Crystal & Space group & System & Functional & Remark & Result \\
\hline
GaSb & F$\bar{4}$3m & Mg_Ga substitutional defect at a 90° Shockley partial with Sb core, Burgers vector 1/6⟨112⟩, line along ⟨110⟩, glide plane (111), core structure: glide set, with the double-period reconstruction, one defect per 17.3 Å of line & DFT (r2SCAN) & - & shortest bond length of Mg at the dislocation core in the -1 charge state 2.77 angstrom; Löwdin Q(Mg), core site, charge state -1 1.33 e; distance of the lowest-energy site from the dislocation core centre, charge state -1 4.5 angstrom; percentage excess in Voronoi volume, in the pristine core, at its preferred site in charge state -1 6.3 % \\
AlH$_3$ on the (101) face of Al/Cu-terminated θ-CuAl$_2$ & - & - & r2SCAN+rVV10//rev-vdW-DF2 & the same calculation in rev-vdW-DF2 missed its lab check on binding energies & G$_{ads}$ (harmonic), 10 Pa, 200 °C -0.59 eV; G$_{ads}$ (harmonic), 10 Pa, 300 °C -0.35 eV; G$_{ads}$ (harmonic), 10 Pa, 400 °C -0.10 eV \\
gaseous PdCl2(tmeda) & - & name: dichloro(tetramethylethylenediamine)palladium & binary-encounter-Bethe (BEB) theory on Hartree-Fock orbitals with an ωB97M-V threshold & not checked against measurements; its ionization threshold is unsure & total electron-impact ionization cross section at the peak 30.9 Å²; peak position of the electron-impact ionization cross section 77 eV \\
CdTe & - & tellurium vacancy next to interstitial hydrogen, charge -1, C2v symmetry, atom: the defect's H, with 2 Cd as neighbours & DFT (r2SCAN) & the cell may be too small & on-site force constant along the stiffest axis (all other atoms fixed) 5.47 eV/Å²; intermediate principal value of the onsite force-constant tensor Φ$_{ii}$ (all other atoms clamped) 1.21 eV/Å²; on-site force constant along the softest direction (all other atoms fixed) 0.86 eV/Å²; harmonic zero-point energy difference (H minus D) 41 meV \\